DFT results

A Ga atom (neighbours O at 1.79, 1.79, 1.87 and 1.94 Å; nearest metal Ga at 2.69 Å; 2.29 Å from the defect) at interstitial H (charge +1; as a hydroxyl; nearest metals Ga at 2.3 Å, Ga at 2.5 Å, In at 2.5 Å, Ga at 2.6 Å and Ga at 3.0 Å) in non-crystalline In-Ga oxide of metal composition In:Ga = 1:5 was studied in LAK ΔSCF on r²SCAN geometries (remark: not checked against measurements; a learned potential made the glass; without the cell's charged background, about 0.2 eV higher per unit of positive charge), where its Ga 2p chemical shift in binding energy, referenced to the average of all Ga sites in the defect-free film equals -0.05 eV.
A Ga atom (neighbours O at 1.81, 1.95 and 1.96 Å; H at 1.54 Å; nearest metal Ga at 3.11 Å; 1.54 Å from the defect) at an O vacancy holding one H (charge -1; as H on metal; the missing O was bonded to 3 Ga; nearest metals Ga at 1.9 Å, Ga at 2.2 Å, Ga at 2.5 Å, Ga at 2.5 Å and Ga at 2.9 Å) in amorphous In-Ga oxide (In:Ga = 1:2) was studied in LAK ΔSCF on r²SCAN geometries (remark: not checked against measurements; a learned potential made the glass; metals trap two of the electrons, and in HSE06 such forms are almost never as stable as charge +1; includes a lasting rearrangement of the glass; without the cell's charged background, about 0.2 eV higher per unit of positive charge), where its Ga 2p chemical shift in binding energy, referenced to the average of all Ga sites in the defect-free film equals -0.19 eV.